First-principles data

Formula, Symmetry, Functional, Remark, Surface energy σ [J/m^2]
RaPbF6(111), Cmme, r2SCAN meta-GGA, may be polar, 0.69
Pb3Bi4O9(3-2-12), R3, r2SCAN meta-GGA, -, 0.23